We ran r2SCAN+rVV10 on dititanium nitride (101) (anti-rutile type) with a thallium(0001) overlayer and found that its ideal work of separation is 1.92 J m⁻², its metal–substrate work of adhesion Wa (not exceeding 2σ_metal) is 0.938 J m⁻², its equilibrium wetting angle θeq is 0 degrees and its interface distance d_int is 2.09 Å.
We ran r2SCAN+rVV10 on cubic cadmium sulfide (110) covered by hexagonal lead iodide (0001) and found that its ideal work of separation is 0.219 J m⁻², its minimum distance across the interface d_min is 3.42 Å and its dipole potential step across the interface is -0.376 eV.